DFT results

an excess oxygen atom in a-Ta50Si20N30 (averaged over structural models, ZPE neglected) was studied in RPBE on rescaled r2SCAN geometries (remark: not checked against measurements; a most stable site has a host atom moved to another place, and a lower one may have been missed; the glass itself settled at a site, which makes this unsure; a site's energy may be too low, if the glass itself settled; a learned potential made the glass), where its solution energy at the most stable site (per atom, from triplet O2 gas) equals -3.04 eV.

Within TASK on r2SCAN geometries, MgZnO2, Pmc2₁ phase, with 6.25% of Mg replaced by Si (1.3 × 10^21 cm^-3) (ordered alloy, neutral dopants in a periodic supercell, undoped r2SCAN lattice parameters, without SOC) (remark: not checked against measurements) is found to have a Fermi level above the conduction band edge of 1.438 eV.

The P_Si-P_Si complex in quartz (SiO2) [P3221] (spin magnetic moments of 1 and 0 μB in charge states -1 and -2, respectively, metastable in charge state -2) was studied in DD-r2SCAN (remark: one charge is never the lowest (negative U); it has rearranged away from the named sites; one vibration describes it poorly; such values missed their lab check), where its Huang Rhys factor (charge -1, from the geometry of charge -2) equals 99, its effective phonon energy (charge -1, along the -1/-2 configuration coordinate) equals 22 meV, its Huang Rhys factor (charge -2, from the geometry of charge -1) equals 90, its effective phonon energy (charge -2, along the -1/-2 configuration coordinate) equals 29 meV and its emission width at 0 K (hole capture at charge -2) equals 0.55 eV.

the reaction chd* → cyclo[CH2CHCHCHCHCH]* + H* on Rh(111) precovered with 1.3 hfac per nm² (1.57 nm² cell, chd: 1,3-cyclohexadiene, hfac: hexafluoroacetylacetonate) was studied in rev-vdW-DF2 (remark: this method missed its lab check on clean surfaces' barriers; the clean surface's cell may differ in width; the clean surface's value is doubtful), where its energy of the transition state less that on the clean surface, both relative to the gas equals -0.27 eV.

Within r2SCAN+rVV10, a surface O atom (bonded to 3 La, and to Si of the adsorbate; 0.4 Å above the adsorbate-free surface's top heavy atom) beside reacted SiMe3Cl (split into C3H9Si (on O) and Cl (on La)) on clean hexagonal La2O3(0001) (at a coverage of 0.83/nm²) (remark: other products may be lower) is found to have a shortest bond length O-La of 2.56 Å, a longest bond length O-La of 2.59 Å and a bond length O-Si (to the adsorbate) of 1.65 Å.

An ordered monolayer of the thiol C2H6S (R-SH → RS* + H*, R = ethyl, H* on a surface anion) on clean rutile TiO2(110) was studied in rev-vdW-DF2 (remark: not checked against measurements; sensitive to the slab's thickness; a small difference, which magnifies errors; at one density or more, not every molecule is bonded to the surface; at one density or more, protons moved, so the layer isn't quite the equation's product), where its reaction energy per added molecule (on going from 3.49 to 5.23 per nm², negative if favourable) equals -0.2 eV.

Within PBE0-D3(BJ)/SMD//B3LYP-D4, the aqueous Ge–Sn oxidation reaction between H2O2 and the GeH2(OH)–SnH3 molecular cluster model of GeSn (explicit solvation by 3 extra waters, 1 molar etchant, oxidation in more than one elementary step) (remark: this method missed its lab check; the change with temperature is unreliable) is found to have a log10 of the Eyring rate per bond in s⁻¹ (80 °C, 1 mol/L of etchant) of -6.2.

The ligand transfer F* + SOCl2 → Cl* + SOFCl, which hands Cl to a top La atom (originally bonded to 9 F) on (0001) LaF3 surface (1.33 nm² surface cell) was studied in RPBE//r2SCAN+rVV10 (remark: r2SCAN+rVV10 missed its lab check on barriers; a lower path may exist), where its activation barrier (from the adsorbed state) equals 1.59 eV, its transition-state energy (relative to the separated reactants) equals 1.72 eV, its reverse barrier (from the adsorbed products) equals 1.42 eV and its overall barrier (largest rise from any state to a later one, desorption included) equals 1.72 eV.

Within r2SCAN on HSE06 geometries, the Cd_Ga-F_i complex in GaN (charge -1, spin 1/2, about C1 symmetry, nucleus: F with 3 Ga at 1.99 to 2.17 Å, 1 N at 2.24 Å and 1 Cd at 2.37 Å, part of the defect, 2.24 Å from the atom with the most spin) (remark: in a test radical the isotropic part was over 25% off the all-electron value) is found to have an isotropic ¹⁹F hyperfine coupling a of 95.0 MHz and an axial ¹⁹F hyperfine coupling b (A∥ = a + 2b) of 98.5 MHz.

CN(ads) on (Al,Co)-terminated CoAl(110) with Al(CH3)(ads) already present at 6.6 nm⁻² (surface cell area 0.91 nm²) was studied in rev-vdW-DF2 (remark: the program warned about an electronic state), where its net Bader charge on the adsorbate equals -1.04 e, its work function change on adsorption equals 0.06 eV and its highest harmonic wavenumber of the adsorbate equals 1804 cm-1.

Within HSE06 ΔSCF on r2SCAN geometries, an O atom (of a hydroxyl; neighbours Ga at 1.95 Å (which has 4 O), Ga at 2.24 Å (5 O), In at 2.24 Å (6 O); H at 0.995 Å; 0.99 Å from the defect) at interstitial H (charge +1; as a hydroxyl; nearest metals Ga at 2.4 Å, Ga at 2.5 Å, Ga at 2.6 Å, In at 2.8 Å and Ga at 2.8 Å) in amorphous oxide of In and Ga in the atomic ratio 1:5 (remark: a learned potential made the glass; without the cell's charged background, about 0.2 eV higher per unit of positive charge) is found to have a core-level O 1s binding-energy shift (relative to its element's mean in the defect-free film) of 1.31 eV.

the gas-phase reaction In(NMe2)(OiPr)2 → In(OiPr)2 + NMe2 was studied in a collision-limit estimate on PBE0-D3(BJ) (remark: not checked against measurements), where its log10 of an upper bound on the high-pressure rate constant in s⁻¹ (300 °C) equals 0.9.

Within optB88-vdW//rev-vdW-DF2, SiF(CH3)3* dissociation into SiF(CH3)2* and CH3* on Pt(111) (remark: not checked against measurements) is found to have a reaction energy (each species adsorbed separately) of -0.98 eV.

Cu substituting for Ni at the Σ5 (210)[001] symmetric tilt grain boundary in CsCl-type NiAl (1.36 solute atoms per nm²) was studied in LAK + Landauer transport (remark: the same calculation in r2SCAN missed its lab check on pure metals' clean boundaries; may not be converged), where its specific resistance added to the clean boundary's equals 0.031 fΩ m², its specific resistance equals 0.882 fΩ m², its mean electron reflection probability equals 47.2 % and its Landauer conductance per area equals 0.5353 ×10¹⁵ S/m².

Within HSE06 (relaxed in HSE06) + transition-state theory with r2SCAN prefactors, missing oxygen atom in amorphous In-Hf oxide with an In-to-Hf atomic ratio of 5:1 (mean value over the sites) (remark: a learned potential made the glass; not checked against measurements; leaves out hops that are too fast for the theory, which lowers the mean) is found to have a log10 of the lowest-barrier hop's rate per second (charge +2, the vacancy moves, at 100 °C) of 4.7, a log10 of the lowest-barrier hop's rate per second (charge +2, the vacancy moves, at 250 °C) of 7.0 and a log10 of the lowest-barrier hop's rate per second (charge +2, the vacancy moves, at 400 °C) of 8.1.

(11-20) cleavage of Zn [P63/mmc] (4.52 Å × 9.84 Å simulation cell, separated along a stepped cut) was studied in PBEsol on rescaled r2SCAN geometries (remark: not checked against measurements; may depend on the slab's thickness), where its relaxed work of separation (both faces together, for the lowest structure found in r2SCAN) equals 1.787 J/m².

Within LAK on r2SCAN geometries, an In atom (bonded to 4 O and 1 H; to 5 O without the defect; 2.09 Å from the defect) at an O vacancy holding one H (charge +1; as H on metal; the missing O was bonded to 3 In and 1 Zn; nearest metals In at 2.1 Å, In at 2.2 Å, Zn at 2.2 Å, In at 2.4 Å and Ga at 2.9 Å) in a-InGaZnO (In:Ga:Zn = 3:1:1) (remark: such values missed their lab check, which had only other elements; a learned potential made the glass) is found to have a quadrupole coupling C_Q of ¹¹⁵In of -131 MHz.

acetic acid adsorbed on 4H-SiC(000-1), with one H on each top C atom (coverage 1.02 per nm², intact) was studied in r2SCAN+rVV10, where its deformation energy of the surface equals 0.01 eV, its deformation energy of the adsorbate equals 0.00 eV, its interaction energy of the deformed adsorbate and surface equals -0.30 eV and its nonlocal dispersion term of the adsorption energy equals -0.20 eV.

Within PBEsol on r2SCAN geometries, vacancy-assisted bismuth migration in Ti2AlC [P63/mmc] (replacing aluminum, with an aluminum-site vacancy as its partner) (remark: not checked against measurements; activation energies built on it missed their lab check) is found to have a migration barrier (within the (001) plane) of 0.88 eV and a top of the highest hop in which the guest moves (above the lowest guest-vacancy pair) of 0.79 eV.

Sb migration by the vacancy mechanism in NbAl3 [I4/mmm] (on Al's site, paired with a vacancy of Al) was studied in optB86b-vdW on r2SCAN geometries (remark: not checked against measurements), where its solute-vacancy binding energy (positive if they attract) equals 0.75 eV.

Within r2SCAN+rVV10, a surface Al atom (bonded to 3 O, and to N of the adsorbate; 0.1 Å below the adsorbate-free surface's top heavy atom) beside intact adsorbed SiMe3(NMe2) on bare non-crystalline Al2O3 (at a coverage of 0.90/nm²) (remark: one small patch, and a learned potential made the glass; at best metastable, as a reacted form is lower) is found to have a shortest bond length Al-O of 1.70 Å, a longest bond length Al-O of 1.81 Å and a bond length Al-N (to the adsorbate) of 2.01 Å.

Within r2SCAN+rVV10, a Si atom (in SiH3; bonded to 3 H, and to N of the surface) of the adsorbed product of the step N-H* + SiH3(NiPr2) → N-SiH3* + HNiPr2 on AlN(10-10), with one NH2 on each top Al and one H on each top N (coverage 1.08 per nm²) (remark: the product may have lower forms) is found to have a shortest bond length Si-H of 1.49 Å, a longest bond length Si-H of 1.50 Å, a bond length Si-N (to the surface) of 1.72 Å and a height above the adsorbate-free surface's top heavy atom of 1.4 Å.

The 12 O atoms (those within 4 Å of the defect) at an O vacancy holding one H (charge +1; as H on metal; the missing O was bonded to 1 In, 1 Ga and 1 Zn; nearest metals Ga at 1.9 Å, In at 2.2 Å, Zn at 2.2 Å, Ga at 3.4 Å and Ga at 3.6 Å) in amorphous In-Ga-Zn oxide (In:Ga:Zn = 1:4:1) was studied in DFT (r2SCAN) (remark: not checked against measurements; a learned potential made the glass; without the cell's charged background, about 0.2 eV higher per unit of positive charge), where its mean initial-state O 1s binding-energy shift (relative to the same atoms without the defect) equals 0.22 eV.

The V_Zr–B complex in ZrC [Fm-3m] (B with 4 C neighbours, host C displaced off lattice sites, vacancy formation included, B from B2H6 releasing H2, removed Zr referenced to the pure element) was studied in RPBE on rescaled r2SCAN geometries (remark: not checked against measurements), where its solution energy (without zero-point energy) equals 6.04 eV and its solution energy (with zero-point energy from r2SCAN) equals 5.70 eV.

Within r2SCAN+rVV10, the reaction Si-CH3 + HBr → Si-Br + CH4 of one molecule with one Si-CH3 bond in low-k organosilicate glass (SiCOH) with a 1:3 CH3:Si ratio (Si30C10O55H30 supercell) (in the product state for a single 1.84 Å bond selected for its low transition-state energy, attacked Si coordinated by 3 O and 1 C, leaving C by 3 H and 1 Si at 111°, 111° and 111° to that bond) (remark: the glass is a bond-switching model) is found to have a Bader charge of the attacked Si of 3.16 e and a Bader charge of the molecule's Br of -0.71 e.

Within r2SCAN+rVV10, a rearranged form of bare C54-TiSi2(001), after adsorbing 15.3 S per nm² (1.57 nm² cell) (remark: a rebuilt layer, which a real surface needn't reach; from a provisional projection) is found to have a mean ICOHP of the intact back bonds to Si, Ti before the modification (surface Si bonded to 1 S of the added atoms) of -1.97 eV and a mean ICOHP of the intact back bonds to Si, Ti after the modification (surface Si bonded to 1 S of the added atoms) of -2.05 eV.

an H interstitial near the interface of fully strained In0.5Ga0.5P on GaAs(001) (in GaAs, 0.4 Å from interface 1, +1 charge state attached to 1 P, -1 charge state attached to 1 Ga) was studied in DFT (r2SCAN) (remark: one site in one model; its depth differs with its charge; the same calculation in HSE06 missed its lab check), where its effective correlation energy U (charge 0) equals -0.63 eV.

the elementary step Al(CH3CH(CH2)CH3)2I(ads) → Al(CH3CH(CH2)CH3)2(ads) + I(ads) on η2-CuAl(001) with Al/Cu termination, axes ordered b < c < a was studied in rev-vdW-DF2, where its Al-I distance in the transition state (breaking bond) equals 4.08 Å, its magnitude of the transition state's imaginary frequency (rigid slab) equals 25 cm-1, its net Bader charge on the adsorbate in the transition state equals -0.33 e and its zero-point correction to the forward barrier equals -0.05 eV.

Within transition-state theory on r2SCAN+rVV10, the reaction SiH2Cl2(g) → SiHCl2* + H* (dissociative adsorption) at the two atoms of one dimer (bare Si and bare Si) on clean silicon (001) 2×1 surface with one arsenic atom just beneath the site (2.36 nm² surface cell) (remark: this method missed its lab check on barriers) is found to have a log10 of the rate constant of crossing the barrier in s⁻¹ (from the adsorbed state, 800 °C) of 10.2 and a log10 of the rate constant of crossing the barrier in s⁻¹ (from the adsorbed state, 1000 °C) of 10.5.

a free-standing Hf0.5Zr0.5O2 slab (parent phase: monoclinic P21/c, orientation: (110), cation layers: 8) (alternating Hf and Zr planes, 3 HCl adsorbed per 38 Å² cell on each surface) was studied in r2SCAN+rVV10 (remark: not checked against measurements; sensitive to the arrangement of H), where its change from the bulk in the spacing between cation layers 7 and 8 (counted from the face with the higher vacuum level) equals 6.4 %.

Within r2SCAN molecular dynamics, one impact of a neutral 35 eV Ar atom on pristine (100) facet of TiN (impact along the surface normal, aimed at 0.1 Å from the centre of the broadest gap between the top-lying atoms, b = 1.40 Å and b = 1.58 Å relative to two top N atoms, slab at 0 K) (remark: not checked against measurements; one trajectory, not a mean) is found to have a kinetic energy of the reflected Ar of 6.84 eV, a share of its energy that the reflected Ar keeps of 19.5 %, an exit angle of the reflected Ar (from the normal) of 4 degrees and a scattering angle of the reflected Ar (from its incident direction) of 176 degrees.

An N atom (bonded to 3 F, and to Hf of the surface) of intact adsorbed NF3 on monoclinic HfO2 with a fluorinated (001) face carrying bridging fluorine at an areal density of 7.6 nm⁻² (at a coverage of 0.95/nm²) was studied in r2SCAN+rVV10 (remark: one of several forms of this termination; the surface is metastable, as it has a lower form; at best metastable, as a reacted form is lower), where its shortest bond length N-F equals 1.36 Å, its longest bond length N-F equals 1.38 Å, its bond length N-Hf (to the surface) equals 2.63 Å and its height above the adsorbate-free surface's top heavy atom equals 1.3 Å.